Calculated properties

Q: What does r2SCAN+rVV10 on rescaled r2SCAN geometries give for O bound to the N vacancy in tungsten mononitride (WN) in Pm-3m (O neighboring 4 W, incl. N vacancy formation, μ_O from H₂O with H₂ as product, μ_N from pure N) (remark: not checked against measurements)?
A: The solution energy (without zero-point energy) is 0.33 eV and the solution energy (with zero-point energy from r2SCAN) is 0.11 eV.